First-principles data

Compound	Space group	System	Functional	Remark	Result
Sr2IrPdO6	I4/m	on the lattice of Sr2IrNiO6	PBE	-	density of electronic states g(E) within roughly 0.2 eV on either side of the Fermi level 0.464 states/eV per atom; spin polarization near the Fermi level -47.93 %; largest on-site spin moment 0.982 μ_B
Zr2InC MAX phase	-	-	r2SCAN	-	density of electronic states g(E) within roughly 0.2 eV on either side of the Fermi level 0.259 states/eV per atom
Ge3C	C2/m, #12	-	r2SCAN	-	density of electronic states g(E) within roughly 0.2 eV on either side of the Fermi level 0.046 states/eV per atom
NbSSe	R3m, #160	constrained to the ReSSe lattice	PBE+D3(BJ)	-	density of electronic states g(E) within roughly 0.2 eV on either side of the Fermi level 1.046 states/eV per atom; avg. Fermi velocity vF 1.962 10⁵ m/s
Ag2PbHfO4	P-3m1, #164	-	r2SCAN	-	density of electronic states g(E) within roughly 0.2 eV on either side of the Fermi level 0.425 states/eV per atom
B20 rhodium germanide	P213, #198	-	PBEsol	doubtful	density of electronic states g(E) within roughly 0.2 eV on either side of the Fermi level 0.210 states/eV per atom
CsCl-type ruthenium aluminide	-	+1.5% (111) biaxial strain	AM05	-	density of electronic states g(E) within roughly 0.2 eV on either side of the Fermi level 0.798 states/eV per atom; avg. Fermi velocity vF 5.529 10⁵ m/s; strain energy Es 8.387 meV per atom; average in-plane stress (tensile positive) 6.512 GPa
LiSn3O4	Cmmm	at 20 GPa	WC	-	density of electronic states g(E) within roughly 0.2 eV on either side of the Fermi level 0.250 states/eV per atom